Computed values

- MoPd3Rh5 [Imm2]: r2SCAN-L (remark: doubtful: it includes the strain energy of another functional's geometry) MoPd8–MoRh8 mixing energy (I4/mmm endmembers as reference) 48.73 meV atom⁻¹